Simulation summary

Compound & Symmetry & System & Functional & Remark & Result & lab value \\
\hline
trigonal Ti₂MoWFe₈ & P3m1 & - & PET-OMat-S (machine-learned potential) & - & volume 12.3 Å3/atom & - \\
monoclinic Hf₂Zr₂S₅Se₃ & Cm & free-standing 2D crystal, 1 layer & LDA & - & hole conductivity effective mass (directional harmonic mean) 0.171 m_e & - \\
BP & P63/mmc & sheet, 2 layers & rSCAN & - & valence band maximum below the vacuum level 5.43 eV & - \\
(112̄0) trigonal PtSeTe surface & P3m1 & 5.9 Å film & PBE & - & density of states within about 0.2 eV of the Fermi energy 0.422 states/eV per atom & - \\
monoclinic PdTa₂S₄Se₂ & Cm & free-standing 2D crystal, 2 layers & PBEsol & - & density of states within about 0.2 eV of the Fermi energy 0.148 states/eV per atom & - \\
rhombohedral Bi₂Se₃ & R3̄m & free-standing 2D crystal, 1 layer & r2SCAN+rVV10 & - & valence band maximum below the vacuum level 6.21 eV & - \\
Rh & - & (111)-oriented slab, about 9 Å thick, with Pt for the outermost Rh & SCAN & - & density of states within about 0.2 eV of the Fermi energy 1.473 states/eV per atom & - \\
zinc-blende GaAs & F4̄3m & - & PBEsol & - & unit cell dimension a 5.660 angstrom; theoretical density 5.298 g cm⁻³; mean nearest-neighbour distance 2.451 angstrom; average distance from As to its 4 nearest neighbors 2.451 angstrom & a = 5.653 Å (zincblende, 300 K), density 5.317 g/cm³ (zinc-blende, X-ray density from lattice constant) \\
monoclinic HgInAlO₄ & Cm & - & HSE06@PBE & - & calculated bandgap energy 1.43 eV & - \\
α-Zr & - & - & PBE & - & density of states within about 0.4 eV of the Fermi energy 1.123 states/eV per atom & - \\
(100) orthorhombic ordered Mo₀.₅W₀.₅Si₂ surface & Cmmm & 9.0 Å film & optB86b-vdW & - & density of states within about 0.2 eV of the Fermi energy 0.461 states/eV per atom & - \\
IrCo2Al & Immm & (010) surface, 8.2 Å film & PBEsol & - & density of states within about 0.2 eV of the Fermi energy 1.084 states/eV per atom; electron spin polarization in an energy window around EF -48.17 %; maximum atom-resolved spin moment 1.649 μB & - \\
monoclinic HfSnS₂Se₂ & Pm & free-standing 2D crystal, 1 layer & rev-vdW-DF2 & doubtful & work function 6.27 eV & - \\
n = 2 Ruddlesden–Popper Sr₃Ti₂O₇ & - & calcium-on-strontium substitution (CaSr) (12-fold site), 1 in 12 & SevenNet-0 (machine-learned potential) & - & ΔE_sub 0.31 eV & - \\
(100) monoclinic BaCO₃ surface & C2/m & 10.1 Å film & PBE & doubtful: it includes the strain energy of another functional's geometry & surface formation energy 0.32 J/m^2 & - \\
trigonal TaTi₃Se₈ & P3̄m1 & neutral titanium monovacancy (VTi) (site 2 of 2), 36-atom cell & PBE+D3(BJ) & - & average outward displacement of the defect's nearest neighbors -0.084 angstrom; max. displacement of host atoms 0.095 angstrom & - \\
PtNiGeSi & Pmc21 & (010) surface, 12.0 Å film & PBEsol & - & work function 4.60 eV & - \\
monoclinic GaLuO₃ & Cm & neutral gallium monovacancy (VGa) (4-fold site), 30-atom cell & PBEsol & - & average outward displacement of the defect's nearest neighbors 0.328 angstrom; max. displacement of host atoms 0.407 angstrom & - \\
monoclinic ordered Ge₁.₅Si₁.₅N₄ & Pm & - & LDA & - & ΔHf -0.97 eV/atom & - \\
θ-Al2O3 & C2/m & (100) surface, 5.8 Å film & WC & doubtful: it includes the strain energy of another functional's geometry & surface formation energy 0.97 J/m^2 & Al2O3 (phase not stated): mean surface energy 0.905 J/m² (polycrystal) \\
BaSi & - & (100)-oriented slab, about 7 Å thick, with Ca for the outermost Ba & PBEsol & - & mean nearest-neighbour distance 2.787 angstrom; thickness between the outermost atoms 4.586 angstrom; nearest-neighbour separation between a substitutional atom and the host film 3.032 angstrom & - \\
(112̄0) trigonal Pb₂SnSe₃ surface & P3̄m1 & 8.6 Å film & r2SCAN & - & conduction band minimum below the vacuum level 3.47 eV & - \\
monoclinic HfTa₂Mo₂WC₆ & Pm & - & LDA (VWN) & - & calculated bandgap energy 0.00 eV & - \\
(112̄0) rhombohedral FePt₂Ni₄ surface & R3̄m & 6.6 Å film & PBE & - & magnetic moment 0.96 μB per atom & - \\